DFT results

optB86b-vdW run on bilayer of GaSe-type Ga2SSe (S-Ga-Ga-Se from the bottom) on HfS2 in AbC AbbA stacking, site letters run upward, cations lowercase and anions uppercase, layers constrained to equal in-plane lattice constants (remark: not checked against measurements) finished: electrostatic potential step (vacuum above minus below) = 258.3 mV, interlayer shear mode of rigid layers = 16.4 cm-1, interlayer breathing mode of rigid layers = 29.5 cm-1
r2SCAN run on sapphire (aluminum(III) oxide), O-Hf pair (O_i–Hf_Al), q = -1 (remark: such values missed their lab check) finished: initial-state O 1s binding-energy shift from the perfect crystal (one atom 1.0 Å from the defect's centre) = -1.56 eV, initial-state O 1s binding-energy shift from the perfect crystal (one atom 1.8 Å from the defect's centre) = -1.77 eV, initial-state O 1s binding-energy shift from the perfect crystal (mean over 2 atoms 2.2 Å from the defect's centre) = -0.13 eV, initial-state O 1s binding-energy shift from the perfect crystal (one atom 2.8 Å from the defect's centre, the 4th highest in value of 4 sorts there) = -1.53 eV, initial-state O 1s binding-energy shift from the perfect crystal (one atom 2.8 Å from the defect's centre, the 3rd highest in value of 4 sorts there) = -1.03 eV, initial-state O 1s binding-energy shift from the perfect crystal (one atom 2.8 Å from the defect's centre, the 2nd highest in value of 4 sorts there) = -0.19 eV
r²SCAN molecular dynamics run on (0001) surface of β-Si3N4 bearing 6.0 OH and 6.0 NH per nm², one impact of a neutral 50 eV Ar atom, perpendicular incidence, aimed 0.1 Å off the highest Si atom, path 0.96 Å from O (1.2 Å above the top) and 1.84 Å from H (1.1 Å above the top), substrate at 0 K, depths from the host's highest atom, positive downward, negative above (remark: one trajectory, not a mean) finished: kinetic energy of the projectile (at 0.8 fs) = 50.01 eV, kinetic energy of the projectile (at 5 fs) = 49.85 eV, kinetic energy of the projectile (at 9.2 fs) = 48.43 eV, kinetic energy of the projectile (at 13.4 fs) = 41.52 eV, kinetic energy of the projectile (at 18.9 fs) = 28.69 eV, kinetic energy of the projectile (at 25.7 fs) = 11.26 eV
r²SCAN+rVV10//rev-vdW-DF2 run on reaction Zr(N(CH3)2)4(g) + 2/3 Si3H8(g) → ZrSi2(s) + 4 CH3NCH2(g) + 14/3 H2(g) (remark: this method missed its lab check, putting depositions too far uphill) finished: electronic reaction energy = 4.65 eV, reaction free energy with each gas at 1 bar (200 °C) = -0.27 eV, reaction free energy with each gas at 1 bar (300 °C) = -1.14 eV, reaction free energy with each gas at 1 bar (400 °C) = -2.01 eV
r²SCAN molecular dynamics run on bare Si(100), with buckled dimers (p(2×2)), one impact of a neutral 25 eV Ar atom, incident at 55° from the normal, on a line that passes 0.80 Å from Si at the top and 1.31 Å from Si 1.4 Å below the top, slab at 0 K, depths below the host's highest atom, negative above it (remark: one trajectory, not a mean) finished: distance from the projectile to its nearest atom (at 43.6 fs) = 2.74 Å, distance from the projectile to its nearest atom (at 72.8 fs) = 2.42 Å, distance from the projectile to its nearest atom (at 102.1 fs) = 3.20 Å, distance from the projectile to its nearest atom (at 131 fs) = 2.98 Å, distance from the projectile to its nearest atom (at 160.1 fs) = 3.90 Å
optB86b-vdW on r²SCAN geometries run on pentatitanium trisilicide (P6_3/mcm, #193), Cr hopping between interstitial positions finished: magnetic moment of Cr (at the transition state) = 0 μB
r2SCAN run on tungsten interstitial in amorphous GeSe, q = +1 e, averaged over the simulation cells (remark: a learned potential made the glass) finished: Bader charge of W (at the start of migration) = 1.01 e, net spin moment (at the start of migration) = 1 μB, distance from W to its nearest atom (at the start of migration) = 2.49 Å, strain energy of the glass (at the start of migration) = 2.46 eV
r²SCAN+rVV10 run on α-cristobalite SiO2(101) with 4.9 single silanols per nm², band of the bend of OH bonded to Si (mixed with the Si-O stretch of OH bonded to Si; motion of the slab's own bonds; 2 modes per cell) at the reacting site before the step O-H* + HfBr4 → O-HfBr3* + HBr, 1.6 nm² cell (remark: such values missed their lab check in r2SCAN+rVV10) finished: harmonic wavenumber (intensity-weighted mean) = 983 cm-1
LC-ωPBE-D3(BJ)/SMD//B3LYP-D4 run on the aqueous cleavage of the Ge-Si bond of GeH2(SiH3)-SiH3 (a cluster model of SiGe) by HF with H3O⁺, 3 further explicit waters, etchant at 1 mol/L, its parts already together, dissociative path (remark: this method missed its lab check; no saddle was found, so a constrained structure stands in for it) finished: Gibbs energy of the second transition state relative to the separated reactants (Ge-F forms and 2 H transfers, 25 °C) = 157.7 kJ/mol
ωB97M-V/SMD//B3LYP-D4 with no outer waters run on [WO3(C2H3NO2)]²⁻ anion in water, distorted trigonal bipyramidal, singlet, ligand bound by 1 O on N and 1 carbonyl O; ligand, in any protonation state: acetohydroxamate finished: Wiberg bond order from W to the ligand's O on N = 0.61, Wiberg bond order from W to the ligand's carbonyl O = 0.39, lowest Wiberg bond order from W to oxo = 1.40, highest Wiberg bond order from W to oxo = 1.41
r²SCAN on HSE06 geometries run on β-gallium sesquioxide, Re dopant on a Ga site, charge +2, spin 1, on the Ga site with 6 O at a mean 2.00 Å, about C1 symmetry, nucleus: Ga with 4 O at 1.82 to 1.87 Å, 3.4 Å from the atom with the most spin finished: quadrupole coupling eQVzz/h of ⁶⁹Ga = 20.2 MHz, net spin on the atom (in its Voronoi cell) = 0.008 electrons
PBEsol with a finer k-mesh on r²SCAN+rVV10 geometries run on polar orthorhombic HfO2(001) thin film (space group Pca2_1) with cobalt-terminated CoSi2(001) top and bottom electrodes shorted together, 8 cation planes thick, fluorite-type CoSi2 strained to fit the film, abrupt single-domain model, polarization counted from cubic fluorite, polarized from bottom to top, with one O moved from the film's outermost layer into the electrode at the top interface, one per 52 Å², neutral cell (remark: the same calculation in r2SCAN+rVV10 missed its lab check; the electrode is strained by up to 5.6%) finished: energy to move that O into the electrode = 3.22 eV
ωB97M-V//ωB97X-D3(BJ) run on gas-phase dissociation Y(NH2)(OEt)2⁺ → Y(OEt)2 + NH2⁺ (remark: not checked against measurements) finished: dissociation energy at 0 K = 7.23 eV
r²SCAN with a full core hole run on gallium zinc oxide (amorphous, 1 Ga per 2 Zn), O atom (neighbours Zn at 1.92 Å (which has 4 O), Zn at 1.93 Å (4 O), Zn at 2.02 Å (3 O), Zn at 2.06 Å (5 O); 3.53 Å from the defect) at an O vacancy (charge 0; the missing O was bonded to 1 Ga and 3 Zn; nearest metals Zn at 1.7 Å, Zn at 1.8 Å, Zn at 1.9 Å, Ga at 3.0 Å and Zn at 3.2 Å), broadening width 1 eV, energies corrected to reproduce the experimental peak in ZnO (remark: not checked against measurements; a learned potential made the glass; includes a lasting rearrangement of the glass) finished: peak cross-section of the O K-edge absorption (1st of 2 peaks) = 1.17 Mb, peak cross-section of the O K-edge absorption (2nd of 2 peaks) = 0.45 Mb
PBEsol ΔSCF on r²SCAN geometries run on hexagonal lanthanum sesquioxide (P-3m1, #164), vacancy-Si pair (V_O–Si_La), charge +3, on the O site with 6 La at 2.73 Å and the O site with 4 La at 2.37 to 2.45 Å, atom: O with 1 Si at 1.68 Å and 3 La at 2.45 to 2.51 Å, 1.7 Å from the defect (remark: such values missed their lab check) finished: core-level O 1s binding-energy shift (relative to the same site in the perfect crystal) = 1.49 eV, core-level O 1s binding-energy shift (relative to the mean over O's sites in the perfect crystal) = 1.62 eV
rev-vdW-DF2 run on Ir(111), with a quarter layer of O in fcc hollows (2×2), band of the bend of CH bonded to two C and Pt (mixed with the C-C stretch of CH bonded to two C and Pt; the 3rd highest in wavenumber of 6 such; one mode per cell) at the reacting site after the step Pt(MeCp)Me3 → C9H15Pt* + H* (Pt(MeCp)Me3 dissociates at a C-H bond of the ring's methyl), A_cell = 1.0 nm² (remark: such values missed their lab check in r2SCAN+rVV10; the product may have lower forms) finished: harmonic wavenumber = 1068 cm-1